- W2N (No. 141), oxygen atoms randomly occupying nitrogen lattice sites, defect-to-lattice-site ratio 6.2:100, corresponding to 19% of the nitrogen positions: PBEsol typical O–O nearest-neighbor distance 3.96 Å, typical distance d(O–N) to the closest N atom 2.68 Å, typical distance d(O–W) to the closest W atom 2.11 Å, typical N–N nearest-neighbor distance 2.81 Å, typical distance d(N–W) to the closest W atom 2.09 Å, typical W–W nearest-neighbor distance 2.70 Å
- 0.5 ML O(3-fold hollow)/Mo(110)-(2×1), C atom (in C2H5O; bonded to 2 H, O and C) of reacted Si(OEt)4 (split into C6H15O3Si (on Mo and O) and C2H5O (on Mo)), at a coverage of 0.89/nm²: r2SCAN ΔSCF on r2SCAN+rVV10 geometries (remark: its lab check passed, but had no case like this; other products may be lower) C 1s XPS peak position on a Fermi-referenced binding-energy scale calibrated with one measured line 286.15 eV
- low-density amorphous structure of InGaZnO4 at 4.75 grams per cubic centimetre, In atom (bonded to 5 O; 2.98 Å from the defect) at interstitial H (charge +1; as a hydroxyl; nearest metals Zn at 2.5 Å, In at 2.6 Å, Zn at 2.6 Å, In at 2.8 Å and In at 3.0 Å): r2SCAN (remark: such values missed their lab check, which had only other elements; a learned potential made the glass) C_Q (e²qQ/h) of ¹¹⁵In -114 MHz, η_Q 0.70
- bare WC(0001), ending in W, reaction Ru(EtCp)2 → C14H17Ru* + H* (by C-H scission; Ru(EtCp)2 = bis(ethylcyclopentadienyl)ruthenium), 0.88 nm² of surface per supercell: RPBE//r2SCAN+rVV10 (remark: not checked against measurements) energy of the adsorbed products relative to the separated reactants -0.22 eV
- 4H-SiC (P63mc) with N on 0.781% of the C sites (3.8×10²⁰ cm⁻³), periodic array of neutral dopants, site beside 4 Si (hexagonal), at the undoped r2SCAN lattice, site symmetry 3m, no spin-orbit coupling: LAK on r2SCAN geometries (remark: the same calculation in HSE06 missed its lab check; another form is close in energy, and other methods may prefer it) Fermi energy measured from the top of the valence band 3.175 eV, optical (conductivity) effective mass of electrons 0.445 m0, plasma energy E_p without background dielectric screening 1.08 eV
- a-Ga-Zn-O (cation ratio Ga:Zn = 1:2), Zn atom (bonded to 4 O; 2.36 Å from the defect) at an O vacancy (charge +2; the missing O was bonded to 4 Zn; nearest metals Zn at 2.1 Å, Zn at 2.4 Å, Zn at 2.5 Å, Zn at 2.9 Å and Ga at 3.0 Å): LAK on r2SCAN geometries (remark: such values missed their lab check; a learned potential made the glass; includes a lasting rearrangement of the glass) electric quadrupole interaction constant C_Q(⁶⁷Zn) 24.8 MHz
- HfSiO4 (I41/amd), vacancy of Hf, charge -3, spin 1/2, about Cs symmetry, nucleus: Hf with 8 O at 2.11 to 2.26 Å, 4.56 Å from the atom with the most spin: PBEsol on HSE06 geometries (remark: this charge is never the stable one) N↑ − N↓ in the atom's Voronoi cell -0.001 electrons
- polar Pca2₁ ZrO2 with cation-site fractions of 6.25% Y and 6.25% Nb, fully relaxed Zr28Y2Nb2O64 supercell, one special quasi-random structure: HSE06 (remark: not checked against measurements) Hill-averaged bulk modulus 197 GPa, G_VRH 104 GPa